Simulation summary

formula & case & functional & strain energy E$_s$ [meV atom⁻¹] & uniaxial stress (tension positive) [GPa] \\
\hline
19H-SiC & uniaxially strained by +1.5% along [0001] & PBEsol & 3.775 & 7.812 \\